The Co_{Ga} defect in gallium nitride (charge 0, spin 2, about Cs symmetry, nucleus: Ga with 4 N at 1.94 to 1.96 Å, 3.18 Å from the atom with the most spin, mean of 2 alike) was studied in HSE (remark: the isotropic part lacks core polarization), where its gallium-69 contact hyperfine constant equals -1.18 MHz and its Ga-69 dipolar hyperfine constant A_dip (A∥ = A_iso + 2A_dip) equals 0.93 MHz.